First-principles data

Formula, Symmetry, System, Method, Remark, Result
"SiOCH, modeled as methylated amorphous SiO2 with 2.8 Si-CH3 and 1.4 OH per nm²", -, "butanal adsorbed, 1.45 nm² cell", transition-state theory on optB88-vdW//r2SCAN+rVV10, not checked against measurements; one patch of a glass that a learned potential made; the slab may have a lower form, Arrhenius E_des for intact molecular desorption at 250 °C 0.89 eV; decadic logarithm of the molecular desorption rate constant in s⁻¹ at 150 °C 6.7; decadic logarithm of the molecular desorption rate constant in s⁻¹ at 250 °C 8.8; decadic logarithm of the molecular desorption rate constant in s⁻¹ at 350 °C 10.1; decadic logarithm of the molecular desorption rate constant in s⁻¹ at 450 °C 11.1
gas-phase reaction TeCl(NCO) → TeCl + NCO, -, -, PBE0-D3(BJ), not checked against measurements; spin-orbit coupling is treated only roughly, "DH_298 (bond dissociation enthalpy) 242.8 kJ mol⁻¹; ΔS(298 K, 1 bar) for the reaction 131 J/(mol K)"
CH2C(C)CH2O adsorbed on the Ru (10-15) facet, -, -, r2SCAN+rVV10//rev-vdW-DF2, the same calculation in rev-vdW-DF2 missed its lab check, "formation energy relative to CH4(g), H2O(g) and H2(g) 3.13 eV"
"Mg and Si co-doped wurtzite AlN (16.7% and 16.7% of cation sites, respectively)", -, "stress-free, one quasi-random Al32Mg8Si8N48 cell, uniform polarization reversal through the layered hexagonal structure", r2SCAN+rVV10, -, transition-state volume per cation 19.66 Å^3; c/a (TS) 1.278; calculated band-gap energy (at the transition state) 3.38 eV
diamond-structure Si (Fd-3m) in which Ge replaces 0.463% of the atoms (N_Ge = 2.3×10²⁰ cm⁻³), -, "periodic array of neutral dopants, at the undoped r2SCAN lattice, no spin-orbit coupling", LAK on r2SCAN geometries, not checked against measurements; the relaxation didn't fully converge, host-band free-carrier count per dopant 0.00
gas-phase dissociative ionization e⁻ + Hf(OiPr) → Hf⁺ + OiPr + 2 e⁻, -, -, CCSD(T)//ωB97X-D3(BJ), not checked against measurements; an atom's spin-orbit lowering may be too small, reaction threshold energy from thermochemistry at 0 K 11.87 eV
symmetric (221)[1-10] tilt GB (Σ = 9) in CsCl-type NiAl decorated with F interstitials, -, 1.35 solute atoms per nm², DFT-PBEsol, not checked against measurements; a lower structure may exist, E_seg at the most stable site vs. the same site type in bulk NiAl (negative if bound) -2.24 eV
otherwise clean Si(001)-2×1, -, "reaction CH2CH(CH3)2* → H* + CH2C(CH3)2(g) (β-hydride elimination; the group's β H atom goes to a surface Si atom that is two bonds from its site) at the two atoms of one dimer (Si-CH2CH(CH3)2 and Si-H), 2.36 nm² cell", transition-state theory on RPBE//r2SCAN+rVV10, "not checked against measurements; a state with two lone dangling bonds may have a lower, spin-polarized form; the products lie above the transition state", "log k (base 10, s⁻¹), 400 °C 4.9; log k (base 10, s⁻¹), 600 °C 6.8; log k (base 10, s⁻¹), 800 °C 8.1; log k (base 10, s⁻¹), 1000 °C 8.9"
tetragonal GeO2, -, "O monovacancy neighboring a Si dopant on a Ge site, charge 0, atom: Ge with 5 O at 1.90 to 1.95 Å, 1.7 Å from the defect", HSE06 ΔSCF on r2SCAN geometries, such values missed their lab check, ΔBE(Ge 2p) vs. defect-free bulk -0.89 eV
"Ni(PF3)4/purge/SiH3N(CH3)2/purge thermal ALD cycle for Ni2Si on δ-Ni2Si(100) (Ni-terminated, axes ordered b < a < c)", -, "doses: 10 Pa for 2 s then 100 Pa for 10 s, with 5 s purges", a mean-field microkinetic model on r2SCAN+rVV10//rev-vdW-DF2 (worse than guessing on published processes), "this model missed its lab check; growth from the precursor alone may be false; saturation is unsure, as dense layers rebuild the surface; unlimited, CVD-like growth from an endless supply of gas, off the film's composition, with solid C favoured", net per-cycle Ni growth at 200 °C 1.9 atoms/nm²; net per-cycle Si growth at 200 °C 3.8 atoms/nm²
nitrogen substituting for oxygen in amorphous gallium zinc oxide with Ga:Zn = 1:2, -, "at an O site originally bonded to Ga at 1.87 Å, Zn at 1.99 Å, Zn at 2.20 Å, Zn at 2.21 Å", DFT-HSE06, "a learned potential made the glass; not checked against measurements, and a related check on crystals missed; one site in one model", transition level (1-/1+) above Ev 1.11 eV
monoclinic (P21/c) Hf0.5Zr0.5O2, -, "clamped to the polar phase's (111) plane at -1% biaxial strain, in its own lowest orientation, one quasi-random Hf16Zr16O64 cell", DFT-PBEsol, not checked against measurements; the monoclinic phase is strongly distorted, "mean static dielectric constant at fixed strain 22.9; static permittivity normal to the film at fixed strain, with its long axis at about 55° to the film's normal, its twofold axis at about 55° to the film's normal and the normal within its acute angle 21.5; tr(ε∞)/3 5.11; smallest principal component of the clamped static dielectric tensor 16.5; intermediate principal component of the static permittivity tensor (clamped) 22.4; maximum principal static dielectric constant, strain-clamped 29.8"
β-Si3N4, P63/m, "B on Si's site next to interstitial H, net spin 0 μB at charge 0 and 1 μB at charge -1, in a metastable form at charge 0", DFT-HSE06, a lower electronic state was found; one charge is never the lowest (negative U); such energies were too low in their lab check, "vertical optical ionization energy, electron to the conduction band, initial charge state -1 5.69 eV; vertical emission energy for recombination of a valence band hole with the defect in charge state -1 0.08 eV"
Ag at the Σ5 [001] symmetric tilt grain boundary with (310) boundary plane in fcc Rh, -, "substituting for Rh, 4.38 solute atoms per nm²", r2SCAN + Landauer transport, this method missed its lab check on pure metals' clean boundaries; the solute changed the boundary's structure; may not be converged, solute-induced increase in specific grain boundary resistance 0.067 fΩ m²; Sharvin-corrected specific resistance 0.592 fΩ m²; average reflection probability R 58.4 %; ballistic Landauer conductance per unit area 0.9858 ×10¹⁵ S/m²
gas-phase reaction CoCp2 + Si(NH2)4 → Co(NHSi(NH2)3)Cp + CpH, -, second reactant: a molecular model of an amino group; surface modeled: silicon nitride, ωB97M-V//ωB97X-D3(BJ), "not checked against measurements; the new group bends back onto the metal, which a surface may not allow; a ground state's spin is unsure", ΔH_rxn at 298 K 70.9 kJ mol⁻¹; ΔGr at 1 bar and 100 °C 55.1 kJ mol⁻¹; ΔGr at 1 bar and 200 °C 51.6 kJ mol⁻¹; ΔGr at 1 bar and 300 °C 48.2 kJ mol⁻¹; ΔGr at 1 bar and 400 °C 44.9 kJ mol⁻¹
gaseous RuBr4, -, name: ruthenium tetrabromide, ωB97M-V//ωB97X-D3(BJ), not checked against measurements, ionization energy without geometry relaxation 9.30 eV; IP_ad 9.27 eV; vertical electron affinity (VEA) 3.18 eV